Compound, Space group, Functional, Result
Ag3CuI4 (silver copper iodide), I-42m, r²SCAN+rVV10, nearest neighbours (Cu–I) 2.59 Å; nearest neighbours (Ag–I) 2.82 Å
Ti4Ir7Si6 (titanium iridium silicide), Im-3m, DFT-r2SCAN, mean Bader basin volume (Ti) 9.6 Å³; mean Bader basin volume (Ir) 19.7 Å³; mean Bader basin volume (Si) 11.4 Å³
SrCu5Ge2 (strontium copper germanide), Immm, DFT-r2SCAN, interband ε2 (0.5 eV) 53; interband ε2 (0.75 eV) 30; interband ε2 (1 eV) 28; interband ε2 (1.25 eV) 23; interband ε2 (1.5 eV) 18; interband ε2 (2 eV) 11
intermetallic NiRhGa2, P4/mmm, DFT-r2SCAN, states at the Fermi level per eV per atom of its element (Ni 3d) 0.40; states at the Fermi level per eV per atom of its element (Rh 4d) 0.44; states at the Fermi level per eV per atom of its element (Ga 4s) 0.028; states at the Fermi level per eV per atom of its element (Ga 4p) 0.20
C10H8Cl2N2OPb, C2, r²SCAN + spin-orbit coupling, valence spin splitting 3 meV; conduction spin splitting 0.00 meV
NH4WCl6, C2/c, r²SCAN+U+rVV10, "sizes of spin moments (with spin-orbit coupling, W) 0.62 μB"
intermetallic Mg5Au3In, P6_3/mcm, DFT-r2SCAN, interband ε2 (3 eV) 6.2; interband ε2 (5 eV) 2.9
intermetallic ZrAgInGa, Pmmm, DFT-r2SCAN, unscreened plasma energy of free electrons 4.82 eV; least unscreened plasma energy over polarisations 3.98 eV; lowest plasmon 13.33 eV; sunlight absorbed by an opaque piece 45 %; daylight through a 10 nm film 19 %; width of hyperbolic range 0.00 eV